First-principles data

When CF3 precursor or reactant on an unpassivated monoclinic ZrO2(-111) surface (non-dissociative adsorption, θ = 0.75 nm⁻²) is calculated with r2SCAN+rVV10 (remark: at best metastable, as a reacted form is lower in r2SCAN+rVV10), the shortest F-Zr bond length between adsorbate and surface is 2.71 Å, the shortest C-O bond length between adsorbate and surface is 1.29 Å and the maximum adsorption-induced C–F bond length change is 0.078 Å.